formula & method & remark & solute segregation energy from the preferred site in bulk copper (negative for binding) [eV] \\
\hline
S diffusion along the Σ13 (431)[-111] symmetric tilt grain boundary in fcc Cu & RPBE & the same calculation in r2SCAN missed its lab check & -0.93 \\